DFT results

r²SCAN run on ordered Zr₀.₅Hf₀.₅O₂ (P2₁) finished: ρ_calc = 7.964 g/cm3, avg. NN distance rNN = 2.078 Å, unit-cell parameter a = 5.123 Å, b-axis lattice constant = 5.194 Å, c = 5.300 Å, ∠(a, c) of the conventional cell = 99.41 degrees
GGA-PBEsol run on SrH₂ (strontium dihydride) (Fm3̄m) finished: ρ_calc = 3.054 g/cm3, avg. NN distance rNN = 2.511 Å, unit-cell parameter a = 5.798 Å, mean H-site bond distance (CN = 4) = 2.511 Å [experiment: SrH2 (distorted PbCl2 type, Pnma): density 3.27 g/cm³]
GGA-PBE run on CuCo₃ (R3̄m) finished: ρ_calc = 8.957 g/cm3, avg. NN distance rNN = 2.473 Å, unit-cell parameter a = 2.496 Å, c = 24.78 Å, mean Cu-site bond distance (CN = 12) = 2.534 Å
r²SCAN run on beta-pyrochlore CsOs₂O₆, +3% (001) biaxial strain finished: ρ_calc = 7.376 g/cm3, d_max from Os to its first coordination shell = 1.958 Å, strain perpendicular to the (001) plane = -2.262 %
GGA-PBE run on ZrTaCSi (P4/mmm) finished: ρ_calc = 8.570 g/cm3, avg. NN distance rNN = 2.469 Å, unit-cell parameter a = 3.492 Å, c = 4.961 Å, mean Zr-site bond distance (CN = 6) = 2.473 Å
GGA-PBE run on PdFe₂Co (P6̄m2) finished: ρ_calc = 9.066 g/cm3, avg. NN distance rNN = 2.532 Å, unit-cell parameter a = 2.644 Å, c = 8.380 Å, mean Pd-site bond distance (CN = 12) = 2.668 Å
GGA-PBE run on CoRhAl₄ (R3̄m) finished: ρ_calc = 4.684 g/cm3, avg. NN distance rNN = 2.446 Å, unit-cell parameter a = 4.064 Å, c = 20.06 Å, mean Rh-site bond distance (CN = 8) = 2.543 Å
r²SCAN run on ordered Mg₀.₅Zn₀.₅Cu₃ (P4/mmm) finished: ρ_calc = 7.857 g/cm3, avg. NN distance rNN = 2.566 Å, unit-cell parameter a = 3.711 Å, c = 7.226 Å, mean Cu-site bond distance (CN = 12) = 2.602 Å